Calculated properties

γ-cuprous bromide (+2% equibiaxial strain in (111)) was studied in r2SCAN, where its harmonic average of the effective mass of holes over crystal directions equals 0.656 m0, its energy relative to the unstrained structure equals 3.789 meV/atom and its half-trace of the in-plane stress tensor (compression negative) equals 1.442 GPa. As measured, unstrained CuBr (F-43m) has a hole mass of 1.4 m_e (weighted average).
Within rVV10, SnF2Br2 (Cmmm) (+2.4% biaxial strain in the (010) plane, other dimensions held) (remark: doubtful) is found to have a harmonic average of the effective mass of holes over crystal directions of 4.548 m0.
Within PBE, Cu$_2$InAlO$_4$ (P312, no. 149) (remark: doubtful) is found to have a harmonic average of the effective mass of holes over crystal directions of 3.000 m0.
BaMgSe2 (R-3m) was studied in PBEsol, where its harmonic average of the effective mass of holes over crystal directions equals 0.330 m0.
Within LDA, a two-dimensional (2D) nanosheet of BiSbSe$_3$ (isotropic in-plane strain of +1.5%) is found to have a harmonic average of the effective mass of holes over crystal directions of 0.938 m0, an energy relative to the unstrained structure of 3.217 meV/atom and a mean normal membrane stress (tension positive) of 1.322 N/m.
Within PBEsol, WAs$_2$O$_7$ (P2$_1$/c, no. 14) is found to have a harmonic average of the effective mass of holes over crystal directions of 1.998 m0.
GaAlO$_3$ (Cm, no. 8) (+3% strain applied along the [001] axis) was studied in rev-vdW-DF2, where its harmonic average of the effective mass of holes over crystal directions equals 3.187 m0.
GeSi$_2$N$_4$ (Pm, no. 6) was studied in PBE, where its harmonic average of the effective mass of holes over crystal directions equals 1.203 m0.
Within PBE+D3(BJ), ordered Al$_{0.5}$Ga$_{1.5}$O$_3$ (Cm, no. 8) (ε$_{biax}$ = +2% in the (010) plane, all other strains zero) is found to have a harmonic average of the effective mass of holes over crystal directions of 3.587 m0.
Within PBEsol, ZrP$_2$S$_6$ (Fdd2, no. 43) (-2.4% equibiaxial strain in (100)) is found to have a harmonic average of the effective mass of holes over crystal directions of 1.575 m0, an energy relative to the unstrained structure of 3.702 meV/atom and a half-trace of the in-plane stress tensor (compression negative) of -0.856 GPa.
pyrite-type stannic oxide (at a pressure of 2 GPa) was studied in PBE (remark: doubtful), where its harmonic average of the effective mass of holes over crystal directions equals 2.667 m0.
Na2TaNbO6 (R3) was studied in PBEsol (remark: doubtful), where its harmonic average of the effective mass of holes over crystal directions equals 3.245 m0.
Within PBE, ordered Hf$_{0.75}$Ti$_{0.25}$O$_2$ (Immm, no. 71) (+1.5% equibiaxial strain in (001)) is found to have a harmonic average of the effective mass of holes over crystal directions of 1.965 m0.
GaAl$_2$N$_2$P (P2$_1$, no. 4) (+2% strain applied along the [100] axis) was studied in PBEsol+D3, where its harmonic average of the effective mass of holes over crystal directions equals 0.462 m0.
Within r2SCAN, Hf$_2$ZrTiO$_8$ (P2/m, no. 10) (+1.5% strain applied along the [001] axis) is found to have a harmonic average of the effective mass of holes over crystal directions of 2.050 m0, an energy relative to the unstrained structure of 1.172 meV/atom and a longitudinal stress in uniaxial tension (+) or compression (−) of 2.200 GPa.
Within PBE, rhombohedral Al4C3 (R-3m) (+2.4% uniaxial strain along [1-100], other dimensions held) is found to have a harmonic average of the effective mass of holes over crystal directions of 0.681 m0, an energy relative to the unstrained structure of 6.376 meV/atom and a longitudinal stress in uniaxial tension (+) or compression (−) of 7.182 GPa.
Within LDA, Al2 Ga1 In1 P4 (Cm) ((001)-plane biaxial strain: -1.5%) is found to have a harmonic average of the effective mass of holes over crystal directions of 0.268 m0.
niobium(V) oxychloride (P4$_2$/mnm, no. 136) (at a pressure of 1.5 GPa) was studied in rev-vdW-DF2, where its harmonic average of the effective mass of holes over crystal directions equals 1.417 m0.
hexagonal InGaO$_3$ (at a pressure of 6 GPa) was studied in r2SCAN, where its harmonic average of the effective mass of holes over crystal directions equals 1.601 m0.
Within PBE+D3(BJ), ScSbSeTe2 (Cm) is found to have a harmonic average of the effective mass of holes over crystal directions of 0.626 m0.
ordered Mg$_{0.5}$Zn$_{0.5}$Se (P$\bar{4}$m2, no. 115) (+0.5% equibiaxial strain in (100)) was studied in PBEsol, where its harmonic average of the effective mass of holes over crystal directions equals 0.332 m0.
Ca2ZrTiO6 (P4/mmm) was studied in LDA+U (remark: doubtful), where its harmonic average of the effective mass of holes over crystal directions equals 1.228 m0.
elpasolite Rb$_2$KFeF$_6$ was studied in PBEsol (remark: doubtful), where its harmonic average of the effective mass of holes over crystal directions equals 3.258 m0.
Within PBE, ZnBi$_2$SiO$_6$ (R3, no. 146) is found to have a harmonic average of the effective mass of holes over crystal directions of 1.427 m0.
ordered W$_{0.5}$Mo$_{0.5}$Te$_2$ (P$\bar{6}$m2, no. 187) (-0.75% equibiaxial strain in (0001)) was studied in rev-vdW-DF2, where its harmonic average of the effective mass of holes over crystal directions equals 0.552 m0, its energy relative to the unstrained structure equals 1.445 meV/atom and its half-trace of the in-plane stress tensor (compression negative) equals -1.174 GPa.
Within r2SCAN+D3(BJ), orthorhombic Ba2SiO4 (Pnma) (remark: doubtful) is found to have a harmonic average of the effective mass of holes over crystal directions of 3.344 m0.
Within r2SCAN, Be$_3$ZnO$_4$ (Amm2, no. 38) is found to have a harmonic average of the effective mass of holes over crystal directions of 1.387 m0.
Within PBEsol, ordered Mg$_{0.25}$Zn$_{0.75}$O (Pm, no. 6) (+0.75% equibiaxial strain in (010)) is found to have a harmonic average of the effective mass of holes over crystal directions of 0.618 m0, an energy relative to the unstrained structure of 0.795 meV/atom and a half-trace of the in-plane stress tensor (compression negative) of 1.623 GPa.
Within PBEsol, silicon dioxide (Fddd, no. 70) (-0.5% strain applied along the [100] axis) is found to have a harmonic average of the effective mass of holes over crystal directions of 2.381 m0, an energy relative to the unstrained structure of 0.169 meV/atom and a longitudinal stress in uniaxial tension (+) or compression (−) of -0.606 GPa.
Ba$_2$ZrSnO$_6$ (P4/mmm, no. 123) (in the unit cell of Pb$_2$ZrSnO$_6$) was studied in optB88-vdW, where its harmonic average of the effective mass of holes over crystal directions equals 1.270 m0.
Within PW91, ordered Cs$_{0.5}$K$_{0.25}$Li$_{0.25}$Cl (#99) (remark: doubtful) is found to have a harmonic average of the effective mass of holes over crystal directions of 1.786 m0.
PbGeO$_2$ (Cm, no. 8) was studied in LDA (remark: doubtful), where its harmonic average of the effective mass of holes over crystal directions equals 2.108 m0.